PBE run on LiAgGa2 (Fm-3m) finished: min. optical phonon freq. at Γ (imag. as negative) = 113.1 cm⁻¹
r2SCAN run on WTaS₄, freestanding sheet, +1.5% uniaxial strain in its plane, at right angles to a shortest lattice vector finished: min. optical phonon freq. at Γ (imag. as negative) = 114.7 cm⁻¹
LDA run on Mg₂AsF (R3m) (remark: doubtful) finished: min. optical phonon freq. at Γ (imag. as negative) = -109.0 cm⁻¹
GFN1-xTB (tight binding) run on ordered Si₀.₅Ge₀.₂₅Sn₀.₂₅ (P4̄m2) finished: min. optical phonon freq. at Γ (imag. as negative) = 40.32 cm⁻¹
PBE run on hexagonal K₂CO₃, +1.5% uniaxial strain along [0001] finished: min. optical phonon freq. at Γ (imag. as negative) = 42.34 cm⁻¹, average ε∞ = 2.248, zero-frequency electronic refractive index (directional average) = 1.499, ne − no = -0.139 [lab value: unstrained K2CO3 (monoclinic): refractive index = 1.426 (at 589 nm, lower of two listed indices)]
PET-OMAD-S (machine-learned potential) run on Zr3TiNb2N6 (Pm) finished: min. optical phonon freq. at Γ (imag. as negative) = 135.2 cm⁻¹
AIREBO (force field) run on C, freestanding sheet, +0.5% uniaxial strain in its plane, at right angles to a shortest lattice vector finished: min. optical phonon freq. at Γ (imag. as negative) = 512.6 cm⁻¹
PET-MAD-S 1.6 (machine-learned potential) run on tiemannite (HgSe), +2.4% biaxial strain in the (111) plane, other dimensions held finished: min. optical phonon freq. at Γ (imag. as negative) = 95.39 cm⁻¹